Compound	Space group	Theory	Density [g/cm³]	Energy above competing phases [meV/atom]	Cohesive energy [eV/atom]
PdZnRb₂F₆	Fm3̄m	r²SCAN	5.08	13	3.70
PdRbPS₄	I4/mcm	GGA-PBE	2.63	-64	3.55
Hf₃Cu₄O₈	R3̄m	GGA-PBE	7.09	151	5.97
GaCsS₂	C2	r²SCAN	3.98	63	3.56